Computed values

Q: What does r2SCAN+SOC give for a (10-10) slab of MgRuAs (space group P-62m) (t_film = 17.3 Å)?
A: The surface energy σ is 1.46 J/m².

Q: What does DFT-PBEsol give for Y2Fe2CSn2 (space group C2/m) (remark: without LO-TO splitting)?
A: The maximum zone-center phonon frequency (no LO-TO splitting) is 919 cm^-1.

Task: estimate the PBE0@PBE result for a (11-20) slab of Ga3AlAs4 (space group P3m1) (t_film = 8.0 Å).
Answer: calculated bandgap energy 2.76 eV
In the lab, Ga0.75Al0.25As (alloy, F-43m) shows a band gap of 1.81 eV (film, 300 K, direct, reflectivity).

Task: estimate the hybrid DFT (HSE06) result for a Cl_S center (site 5 of 5) in HgZn5S5Se (space group P3m1) (site fraction 1/20).
Answer: calculated largest spacing between adjacent energy levels near the Fermi level 1.696 eV and calculated HOMO-LUMO energy gap ΔEHL 0.000 eV

Q: What does HISS give for the (010) surface of Hg3STe2 (space group Cmc21) (3.8 Å film)?
A: The E_vac − E_CBM is 3.91 eV.

Q: What does DFT-PBEsol give for V6BC3 (space group C2/m)?
A: The bulk modulus B is 275 GPa.

Task: estimate the DFT (LDA) result for NbW2MoS8 (space group Pm).
Answer: calculated bandgap energy 0.00 eV

Q: What does DFT (r2SCAN) give for Ga2Te5 (space group I4/m)?
A: The bulk modulus B is 19 GPa.

Q: What does DFT (r2SCAN) give for a F_O center in CsZn2BO3Cl2 (space group R32) (site fraction 1/12)?
A: The energy of substitution is 2.39 eV.

Task: estimate the SCAN+rVV10 result for a neutral Ta vacancy (6-fold site) in Ta3Si2 (space group P4/mbm) (30-atom cell, Si-rich) (remark: doubtful: it includes the strain energy of another functional's geometry).
Answer: formation energy E_f 1.12 eV

Q: What does DFT-PBEsol give for the (110) surface of MgZrPd2 (space group Fm-3m) (11.4 Å film)?
A: The WF is 3.95 eV.

Task: estimate the HISS result for a film with its surfaces parallel to the (001) planes of Li2CuSn2 (~10 Å thick, outermost Li replaced by Ag) (remark: doubtful).
Answer: mean density of states in a window of roughly ±0.2 eV centred on EF 0.340 states/eV per atom

Q: What does DFT (LDA) give for Sc2BiSbSe6 (space group Cm)?
A: The volume is 24.5 Å³/atom.

Q: What does DD-r2SCANH give for a Ni_Zn center in chalcopyrite-type ZnSiP2 (site fraction 1/8)?
A: The calculated largest spacing between adjacent energy levels near the Fermi level is 0.511 eV, the calculated HOMO-LUMO energy gap ΔEHL is 0.000 eV, the total spin moment ms of the cell is 2 μB and the largest on-site spin moment is 1.075 μB.
Experiment gives undoped ZnSiP2 (chalcopyrite, I-42d) a band gap of 2.1 eV.

Q: What does r2SCAN+SOC give for the (110) surface of Sr4Ca3 (space group I4/mmm) (9.7 Å film)?
A: The mean density of states in a window of roughly ±0.2 eV centred on EF is 1.488 states/eV per atom.

Task: estimate the r2SCAN+D3(BJ) result for Al substituting for Bi (site 2 of 2) in Bi3Se4 (space group R-3m) (1 in 12).
Answer: mean density of states in a window of roughly ±0.4 eV centred on EF 0.411 states/eV per atom